PET-MAD-S 1.6 (machine-learned potential) run on AuGaSc in P63mc, no. 186, -0.8% isotropic strain within the (0001) plane finished: strain energy = 1.425 meV per atom, average in-plane normal stress (+ tensile, − compressive) = -1.562 GPa